DFT results

Zn₂HgS₂Se (P3m1), P_Se (next to 4 Hg), 1 out of 6
functional: DFT (PBE)
lattice constant a: 3.980 Å
lattice constant c: 20.18 Å
mean distance from the doped site to its 4 nearest neighbours: 2.445 Å
change in volume per atom: -1.373 %

ordered W₀.₅Mo₀.₅O₂ (Cm)
functional: PBE+D3(BJ)
bulk modulus: 106 GPa

FeNbO₄ (iron(III) niobate) (F222), Co_Fe, 1 out of 6
functional: PBE+U
net spin moment of the cell: 1 μB
largest spin moment on one atom: 4.130 μB

Ge3Si (P3m1), Al substituting for Si (site 1 of 2), 1 in 8
functional: DFT (PBEsol)
remark: doubtful: it includes the strain energy of another functional's geometry
substitution energy: 0.28 eV

(1 1 0) zinc-blende copper(I) chloride surface, 11.2-Å-thick slab
functional: hybrid DFT (HSE06)
computed smallest direct gap: 3.191 eV
lab value: bulk CuCl (F-43m): band gap = 3.4 eV

(112̄0) hexagonal vanadium diboride surface, 6.0-Å-thick slab
functional: DFT (PBE)
mean distance to the nearest neighbour: 1.894 Å
distance between the film's outermost nuclei: 4.539 Å
shortest distance between two atoms: 1.689 Å

ZrNiSi2 (Pmn21), (100) surface, 3.9 Å film
functional: DFT (PBEsol)
density of states within about 0.2 eV of the Fermi level: 0.440 states/eV per atom

Li₄GeS₃O (Cmc2₁)
functional: DFT (PBE)
energy of formation: -1.23 eV/atom

Sb₂Te₃ (antimony telluride) (Pnma)
functional: PBE+D3
hole mass (harmonic mean over directions): 0.948 m_e
lab value: Sb2Te3 (R-3m): hole mass = 0.34 m_e (300 K)

Bi2O2Te (I4/mmm), neutral Bi vacancy, 25-atom cell
functional: DFT (LDA)
density of states within about 0.4 eV of the Fermi level: 0.327 states/eV per atom

BN (P-6m2), sheet, 1 layer
functional: DFT (PBE)
remark: doubtful
mean electron mass: 0.82 m_e

(112̄0) ordered Cd₀.₅Zn₀.₅Se surface (P3m1), 8.3-Å-thick slab
functional: DFT (r2SCAN)
electron affinity: 3.90 eV

C15 Al₂Ca (Fd3̄m), In_Al, 1 out of 16
functional: DFT (PBEsol)
substitution energy: 0.01 eV

CsCl-type iron monoaluminide, V_Fe[0], 32-atom supercell, Fe-rich conditions
functional: DFT (PBE)
defect formation energy: 0.71 eV

SnTiHf₄S₁₂ (P1̄), ultrathin sheet, 1 layer thick
functional: r2SCAN+D3(BJ)
energy of formation: -1.51 eV/atom

(0001) ω-zirconium surface, 11.5-Å-thick slab
functional: DFT (PBE)
computed band gap: 0.00 eV
lab value: bulk Zr (ω, P6/mmm): band gap = 0 eV (a metal, no gap)

Zr₃Ge₃N₈ (R3), Sb_Zr, 1 out of 6
functional: DFT (PBEsol)
remark: doubtful: the moment doesn't fit the electron count, so bands are partly filled on this k-mesh
computed widest gap near the Fermi level: 0.932 eV
computed gap between filled and empty levels: 0.000 eV

ordered Sn₀.₅Si₀.₄Ge₀.₁ (R3m)
functional: GFN1-xTB (tight binding)
volume: 27.4 Å³/atom

Fe (iron) (Fm3̄m), (1 1 1) facet, 9.8-Å-thick slab
functional: DFT (r2SCAN)
remark: doubtful: it includes the strain energy of another functional's geometry
surface energy: 2.95 J/m2
lab value: Fe (Im-3m): mean surface energy = 2 J/m²

YB6 (Pm-3m), (111) surface, 7.1 Å film
functional: PET-OMat-S (machine-learned potential)
surface energy: 1.43 J/m2

HfS₂ (hafnium disulfide), Sb_S in a sheet, doped with 12.5% antimony
functional: LAK
remark: doubtful
work function: 5.60 eV

ordered SnBr₀.₅I₁.₅ (P3m1), V_Sn[0] (next to 6 I), supercell of 24 atoms
functional: r2SCAN+rVV10
remark: doubtful
net spin moment of the cell: 1.997 μB

(0 0 1) diamond cubic tin surface, hydrogen-terminated film, 19.9 Å thick
functional: DFT (PBE)
distance between the film's outermost nuclei other than H: 18.14 Å
shortest distance between two atoms other than H: 2.849 Å

fluorite-type CoSi2 (Fm-3m), neutral Si interstitial, 24-atom cell
functional: DFT (PBE)
largest shift of a host atom: 1.912 Å

AlTi₄GeC₂ (P6̄m2), In_Ge, 1 out of 4
functional: PET-OMAD-S (machine-learned potential)
substitution energy: 0.87 eV

HfSn2S5Se (Cm), sheet, 1 layer
functional: rev-vdW-DF2
hole mass (harmonic mean over directions): 0.369 m_e

SnZnNiFe (P4mm)
functional: DFT (PBE)
lowest optical phonon at the zone centre (negative if imaginary): 102.6 cm⁻¹

(112̄0) Mg₂PCl surface (P6̄m2), 6.7-Å-thick slab
functional: PBE0@PBE
ionization energy: 5.80 eV

ZrSe₂ (zirconium diselenide), ultrathin sheet
functional: DFT (PBEsol)
electron affinity: 5.20 eV

WGeSi (I4mm)
functional: SevenNet-l3i5 (machine-learned potential)
remark: without LO-TO splitting
top optical phonon: 411 cm-1

ZnMgSiO₄ (Imma), Oᵢ[0], 28-atom cell, chemical potentials of the pure elements
functional: DFT (r2SCAN)
defect formation energy: 1.67 eV

(0 1 0) Sn₂CuAu surface (Imm2), 5.3-Å-thick slab
functional: DFT (PBEsol)
surface energy: 1.12 J/m2